1. reaction cyclo[CCH2CHCHCHCHCHCH]* → CH2CCHCHCHCHCHCH* on Al-terminated θ-CuAl2(001): harmonic transition-state theory on r²SCAN+rVV10//rev-vdW-DF2 (remark: the same calculation in rev-vdW-DF2 missed its lab check on barriers) log₁₀ of the forward rate constant k_f (s⁻¹) at 200 °C 3.0, log₁₀ of the forward rate constant k_f (s⁻¹) at 300 °C 4.8, log₁₀ of the forward rate constant k_f (s⁻¹) at 400 °C 6.1, log10 of the reverse rate constant in s⁻¹ at 300 °C -3.9
2. chlorine incorporated in place of oxygen in a low-density amorphous InGaZnO4 network (mass density 5.53 g/cm³), at an O site originally bonded to Ga at 1.81 Å, Ga at 1.90 Å, In at 2.14 Å: DD-PBE0 (remark: a learned potential made the glass; not checked against measurements; one site in one model; the ion has left its site, so it's more like an interstitial near a neutral vacancy) (+/−) CTL below the CBM 0.00 eV
3. migration of O along a Σ3 [1-10](111) symmetric tilt grain boundary in fcc-Rh: PBEsol (remark: the same calculation in r2SCAN missed its lab check) Q = E_f + E_m along [1-10] (E_f = 0 if no defect must form) 1.38 eV, Q = E_f + E_m along [11-2] (E_f = 0 if no defect must form) 1.38 eV, activation energy difference relative to bulk diffusion, along the easiest direction -0.10 eV, activation energy in the easiest direction minus the bulk value, plus the segregation energy -0.14 eV
4. gaseous MoBr3I: ωB97M-V//ωB97X-D3(BJ) ground-state multiplicity 3
5. one He atom interacting with a free-standing 1H-WS2 monolayer containing one V_S on its top face: rev-vdW-DF2 on r²SCAN+rVV10 geometries (remark: r2SCAN+rVV10 missed its lab check on the few such cases measured; partly strain, at r2SCAN+rVV10's lattice constant) energy of the penetration transition state with respect to the free gas 5.63 eV, barrier to pass through the sheet from its physisorption well on the upper side 5.66 eV
6. Ge-Si bond-breaking step in wet etching of SiGe (modeled by the GeH(SiH3)F-SiH3 cluster) by liquid water, 3 further explicit waters, in pure water, associative path: ωB97M-V/SMD//B3LYP-D4 (remark: this method missed its lab check; ωB97M-V's barriers for Ge and SiGe are far above those from measured etch rates) Gibbs energy of activation at 25 °C taken as the largest increase from the reactants or any preceding minimum 163.7 kJ/mol, log10 of the Eyring rate constant per bond (s⁻¹) in pure water at 25 °C -15.9
7. Mo, substitutional Rh dopant (RhMo): r2SCAN (remark: the same calculation in PBEsol missed its lab check) relaxation volume ΔV_rel -1.8 Å3, slope of the defect formation energy versus biaxial strain in the (110) plane (tensile positive) 33 meV/%, formation energy change per unit tensile strain under [100] uniaxial stress 15 meV/%
8. OH on pristine rutile-type SnO2(110), coverage 0.78 per nm², intact: r²SCAN+rVV10 (remark: not checked against measurements; depends on the slab's thickness) binding energy to the surface (negative if bound) -1.72 eV
9. MgO(100) (clean surface), surface Mg atom (bonded to 4 O, and to 2 F of the adsorbate; 0.2 Å above the adsorbate-free surface's top heavy atom) beside reacted CF2 (split into CO (with O from the slab, on Mg) and 2 × F (on Mg)), coverage 0.71 per nm²: r²SCAN ΔSCF on r²SCAN+rVV10 geometries (remark: its lab check passed, but had no case like this; other products may be lower) Mg 2p3/2 binding energy shift relative to the substrate peak 0.47 eV, initial-state contribution to the Mg 2p3/2 core-level shift relative to the substrate peak 0.06 eV, Mg 2p3/2 core-level shift from the substrate line (final-state part only) 0.41 eV
10. Hf2Ge (space group I4/mcm), r2SCAN structure: HSE06 ⟨v_F⟩ 6.54 ×10⁵ m/s
11. gas-phase fragmentation of GaHCl2⁺ to H⁺ and neutral GaCl2: ωB97M-V//ωB97X-D3(BJ) (remark: not checked against measurements) reaction energy for dissociation at 0 K 5.81 eV
12. wurtzite GaN (space group P63mc), Cr on Ga's site, in its lowest form at each charge: HSEsol (remark: not checked against measurements) lowest eigenvalue of the elastic dipole tensor in charge state +1, with the Fermi level at the VBM (positive for lattice expansion) -3.4 eV, second-largest principal value of the elastic dipole tensor P_ij at q = +1 with the Fermi level at the valence band edge (positive sign for expansion) 0.3 eV, largest principal elastic dipole component, q = +1, Fermi level referenced to and set at the VBM (positive sign for lattice dilation) 0.3 eV